compound	symmetry	system	lab value	method	remark	result
Sb4S3SeTe2	-	sheet	-	DFT-PBE	doubtful	EA 4.47 eV
cubic AlP	-	(110) surface, 7.7 Å thin film	bulk AlP (zincblende, F-43m): band gap = 2.45 eV (298 K, indirect)	hybrid DFT (HSE06)	-	computed Eg 2.09 eV
Ag3PS4	Pmn2_1	-	-	MACE-MPA-0 (machine-learned potential)	-	E_f -0.19 eV atom⁻¹
AsGa3Sb2	P3m1	(11-20) surface, 6.3 Å thin film	-	DFT-PBEsol	doubtful	density of states within about 0.2 eV of the Fermi energy 0.067 states/eV per atom
CIY	C2/m	2D slab, 1-layer	-	PBE+D3(BJ)	-	cleavage energy 0.28 J/m²
MoNbS6W	Cm	2D slab, thickness of 2 layers	-	PBE+D3(BJ)	-	mean NN distance 2.412 Å; thickness between the outermost atoms 9.068 Å; average interlayer spacing 5.901 Å
Al2AsIn2P3	P1	neutral P_Al defect (next to 2 As and 2 P), 32-atom supercell, +0.5% in-plane biaxial strain, (001)-oriented in the ordered crystal's frame	-	DFT-PBEsol	doubtful	computed energy gap between occupied and unoccupied states 0.230 eV
Zr2GeSi3N8	Pm	-	-	DFT (LDA)	doubtful	effective mass of electrons 1.55 m₀
HfSiO4	I41/amd	In substituting for Hf, 1 in 6	-	SevenNet-l3i5+D3(BJ) (machine-learned potential)	-	ΔE_sub 8.26 eV
AgCl4Li2Na	R3m	-	-	DFT-PBEsol	-	density 3.170 g/cm3; mean NN distance 2.636 Å; unit-cell parameter a 3.745 Å; cell parameter along the c axis 37.07 Å; average distance between Li and its 6 nearest neighbours 2.587 Å; average distance between Na and its 6 nearest neighbours 2.746 Å
wurtzite HgS	P6_3mc	(11-20) surface, 4.2 Å thin film	-	hybrid DFT (HSE06)	-	EA 3.78 eV
half-Heusler BiLuPt	-	(110) surface, 11.5 Å thin film	-	DFT (LDA)	-	density of states within about 0.2 eV of the Fermi energy 0.200 states/eV per atom
white tin (Sn)	-	(100) surface, 8.9 Å thin film	Sn (I41/amd): mean surface energy = 0.685 J/m² (solid-vapour, at the melting point)	SevenNet-l3i5 (machine-learned potential)	-	surface energy per unit area 0.25 J/m²
MoSi4W	-	(010) thin film, film thickness ca. 8 Å, Miller indices {001} in the underlying tetragonal lattice, As substitution at the outermost Si positions	-	SCAN	doubtful	density of states within about 0.2 eV of the Fermi energy 0.741 states/eV per atom
Mo3N4W	P-3m1	neutral v_Mo defect (site 2 of 2), 32-atom supercell	-	DFT (r2SCAN)	-	density of states within about 0.4 eV of the Fermi energy 0.363 states/eV per atom
SSnTe	P3m1	2D slab, thickness of 3 layers	-	DFT (r2SCAN)	-	density of states within about 0.2 eV of the Fermi energy 0.238 states/eV per atom
As2In2Sr	P6_3/mmc	-	-	PET-OMAD-S (machine-learned potential)	-	cell volume per atom 27.9 Å^3/atom
Ge3N8Si3	R3	neutral v_N defect (next to 2 Ge and 1 Si), 28-atom supercell, referenced to the pure elements	-	SevenNet-0 (machine-learned potential)	-	E_form 2.50 eV
Cl2LaLuO2	Imma	-	-	DFT-PBE	-	cell volume per atom 18.6 Å^3/atom
HfNiO3	R-3	-	-	DFT (r2SCAN)	-	magnetic moment 0.40 μ_B/atom
GaInO3	R-3	(0001) surface, 9.4 Å thin film	-	MACE-MPA-0+D3(BJ) (machine-learned potential)	-	surface energy per unit area 1.51 J/m²
Cu2NP3Rb2Ti2	Fmm2	-	-	DFT-PBEsol	-	E_f -0.64 eV atom⁻¹
KNaTe	Pnma	(001) surface, 14.1 Å thin film	-	PBE0@PBE	-	computed Eg^dir 3.193 eV
Al2NbRu4Ti	R-3m	(10-10) surface, 3.8 Å thin film	-	PET-OMat-S (machine-learned potential)	-	surface energy per unit area 2.64 J/m²